formula  symmetry  case  theory  remark  result
N on O's site in amorphous In-Ga-Zn oxide (In:Ga:Zn = 1:2:1)  -  charge 0, with N bonded to Ga at 1.92 Å, Ga at 1.94 Å, Zn at 2.09 Å  DFT-r2SCAN  a learned potential made the glass  q_Bader of that N -1.15 e
Ca-alloyed SrZrO3 perovskite with 6 Ca on the Sr sublattice per 8 formula units  -  single stress-free SQS cell, P21/m  DFT-PBEsol  not checked against measurements  lowest non-acoustic phonon frequency at the gamma point (40-atom cell, LO-TO splitting omitted) 53 1/cm; highest long-wavelength optical phonon frequency (40-atom cell, no longitudinal-transverse splitting) 763 1/cm
O interstitial in a stack of amorphous HfO2 between two TaN(001) electrodes  -  in the electrode, 3.3 Å from interface 1, 8.0×10¹³ cm⁻²  DFT-HSE06  one site in one model; includes a wider rearrangement of the stack; not checked against measurements  E_f(E_F,electrode) relative to molecular O2 -0.53 eV
gas-phase ion-pair formation e⁻ + Al(vinyl)3 → Al(vinyl)2⁺ + C2H3⁻ + e⁻  -  -  B2GP-PLYP-D3(BJ)//ωB97X-D3(BJ)  not checked against measurements  0 K thermochemical threshold energy 9.54 eV
the gas-phase dissociative ionization e⁻ + SnH3 → SnH2⁺ (as loosely held pieces) + H + 2 e⁻  -  -  CCSD(T)//ωB97X-D3(BJ)  not checked against measurements  0 K thermochemical threshold energy 9.76 eV
rutile-phase TiO2 containing 2 La in place of Ti and 1 vacant O site per 8 formula units  -  most stable ordering identified (P1), optimized at zero stress, undistorted rutile axes labeled so that a ≤ b  PBEsol on r²SCAN+rVV10 geometries  not checked against measurements; the rutile cell is probably only metastable; the rutile cell is partly reconstructed  site-averaged aa component of the Ti Born effective charge tensor 4.70 e; average Born dynamical charge of Ti along b 4.81 e; average Born effective charge of Ti along the c axis 5.53 e; site-averaged aa component of the La Born effective charge tensor 4.20 e; average Born dynamical charge of La along b 4.40 e; average Born effective charge of La along the c axis 4.65 e
dimerized Si(100)-(2×1) surface saturated with one H atom per dimer atom  -  ethanol adsorbed, A = 1.18 nm², P = 10 Pa  transition-state theory on ωB97M-V//r²SCAN+rVV10  not checked against measurements  log₁₀ of the equilibrium fractional surface coverage of the undissociated molecule at 250 °C, reactions excluded -8.2
TiSi2 (titanium disilicide)  Fddd, orthorhombic  C54, lattice parameters b < a < c, pure shear stress on (011) in the [0-11] direction  DFT-r2SCAN  -  strain energy at 1.4% shear strain 1.2 meV per atom; strain energy at 3.5% shear strain 7.5 meV per atom; strain energy at 7% shear strain 29.0 meV per atom; strain energy at 10.5% shear strain 63.4 meV per atom; strain energy at 14% shear strain 109.7 meV per atom; strain energy at 17.5% shear strain 164.4 meV per atom
Σ3 (111)[1-10] symmetric tilt grain boundary in rock-salt TiN  -  -  DFT-r2SCAN  -  radius of the largest interstitial hole, to the nearest nucleus 1.84 Å
uncovered Ir(111) surface  -  reaction N2H4 → NH2* + NH2* (dissociative adsorption), surface supercell of 1.02 nm²  transition-state theory on r²SCAN+rVV10  this method missed its lab check on barriers  log10 of the rate constant in s⁻¹ from the adsorbed state at 100 °C 9.3; log10 of the rate constant in s⁻¹ from the adsorbed state at 200 °C 10.1; log10 of the rate constant in s⁻¹ from the adsorbed state at 300 °C 10.6; log10 of the rate constant in s⁻¹ from the adsorbed state at 400 °C 11.0
4H-carborundum  -  oxygen–boron complex (O_C–B_C), 4H polytype, charge +1, Cs symmetry, atom: the defect's O, with 4 Si as neighbours  DFT-r2SCAN  -  on-site force constant along the stiffest axis (all other atoms fixed) 11.5 eV/Å²; self-force constant along the middle principal axis with the rest of the lattice frozen 10.1 eV/Å²; on-site IFC (softest axis, other atoms fixed) 7.74 eV/Å²
rock salt argentous fluoride  -  relaxed using the r2SCAN functional  r²SCAN with spin–orbit coupling + Boltzmann transport with a constant mean free path  not checked against measurements; its Fermi surface is small, so slight doping could change this greatly; it has a gap, or nearly one, in some functional, so may be no metal; the lattice has imaginary phonons at 295 K in one or more functionals  Δρ_⊥/ρ_0 (orbital, averaged over three axes, Bλ = 100 T·nm) 2.0 %; Δρ_⊥/ρ_0 (orbital, averaged over three axes, Bλ = 1000 T·nm) 74 %; longitudinal orbital MR (three-axis average, field × mean free path = 100 T nm) 0.078 %; longitudinal orbital MR (three-axis average, field × mean free path = 1000 T nm) 1.2 %
amorphous Si3N4 with 4.3 NH2 and 4.3 NH per nm²  -  surface N atom (bonded to H and 2 Si; 3.5 Å below the adsorbate-free surface's top heavy atom) beside reacted MoF6 (split into F5Mo (on N) and F (on Si)), coverage 0.86 per nm²  PBEsol ΔSCF on r²SCAN+rVV10 geometries  its lab check passed, but had no case like this; one small patch, and a learned potential made the glass; the surface is metastable, as it has a lower form; other products may be lower  N 1s core-level binding energy (CLBE, from the surface's pre-adsorption vacuum level, aligned to one measured peak) 401.92 eV; N 1s core-level shift with respect to the substrate line 0.75 eV
wurtzite aluminium nitride  -  hydrogen–hydrogen complex (H_i–H_i), lowest-energy configuration for each charge state  DFT-HSE06  not checked against measurements  formation energy change ΔE_form of the defect in charge state 0 for a -1.5% hydrostatic change in cell volume 92 meV; formation energy change ΔE_form of the defect in charge state 0 for a +1.5% hydrostatic change in cell volume -89 meV; E_form(ε_biax = -2%) − E_form(ε_biax = 0), (001) plane, q = 0 163 meV; E_form(ε_biax = +2%) − E_form(ε_biax = 0), (001) plane, q = 0 -163 meV; formation enthalpy change of the defect in charge state 0 with uniaxial loading along [100] to -1% strain, preferred orientation 28 meV; formation enthalpy change of the defect in charge state 0 with uniaxial loading along [100] to +1% strain, preferred orientation -30 meV
gas-phase dissociative electron attachment e⁻ + AlHMe → AlH⁻ + CH3  -  -  r²SCAN-D4//ωB97X-D3(BJ)  not checked against measurements  0 K thermochemical threshold energy 1.68 eV
SiO2(0001) (α-quartz, 9.7 geminal silanols/nm²)  -  C atom (in C12H31N4W; bonded to 3 H and C; one of 6 alike) of reacted W(NtBu)2(NMe2)2 (turned into C12H31N4W (with H from the slab, on O)), areal coverage of 0.70 per square nanometer  r²SCAN on r²SCAN+rVV10 geometries  other products may be lower  ground-state partial charge on C from Bader analysis 0.00 e; atoms-in-molecules (AIM) charge on C with the core vacancy present and its charge counted -1.08 e; extra electrons in the adsorbate's Bader volumes with the core hole relative to the ground state (overestimate of charge transfer) 0.08; range of initial-state C 1s core-level shifts among like atoms (max − min) 0.25 eV